Simulation summary

With PBEsol+SOC, we obtain for MnMgSe2 in No. 115 (+2% biaxial strain parallel to (001), zero out-of-plane strain) a net moment of 1.25 μB/atom.
Calculations on rosiaite-type NiSb2O6 in P-31m with optB88-vdW yield a net moment of 0.22 μB/atom.
With HSE06 hybrid DFT, we obtain for Ru2Bi3ScO9 in No. 12 (pressurized to 5 GPa) a net moment of 0.14 μB/atom.
With DFT-LDA, we obtain for Mo2V2SeTe7 in No. 156 a net moment of 0.12 μB/atom.
Calculations on MnK2S2 in No. 72 with r2SCAN0 yield a net moment of 1.00 μB/atom.
With BLYP, we obtain for AlMn3V2 in No. 123 (remark: doubtful) a net moment of 0.38 μB/atom.
Calculations on CuSmGe in No. 129 with HSE06 hybrid DFT (remark: not the ground state) yield a net moment of 1.78 μB/atom.
Calculations on cubic SnCo2Nb with HSE06 hybrid DFT yield a net moment of 0.75 μB/atom. In experiments on SnCo2Nb (Fm-3m), the saturation moment per atom is 0.172 μB.